DFT results

Crystal & Space group & Case & Functional & Remark & Formation energy [eV] \\
\hline
ZrTa$_{3}$V$_{8}$ & #156 & neutral vanadium monovacancy (site 3 of 4), 36-atom cell, chemical potentials of the pure elements & PBEsol & - & 2.52 \\
MgIn$_{2}$Se$_{4}$ & #111 & neutral magnesium monovacancy, 28-atom cell, chemical potentials of the pure elements & r2SCAN & - & 4.44 \\
NbSe$_{2}$ICl & #2 & neutral selenium monovacancy (site 2 of 2), 30-atom cell, chemical potentials of the pure elements & vdW-DF3-opt2 & doubtful: it includes the strain energy of another functional's geometry & 0.58 \\
ordered Sn$_{0.3125}$Ge$_{0.375}$Si$_{0.3125}$ & #156 & neutral germanium monovacancy (site 1 of 6), 64-atom cell, chemical potentials of the pure elements & BEEF-vdW & doubtful: it includes the strain energy of another functional's geometry & 2.91 \\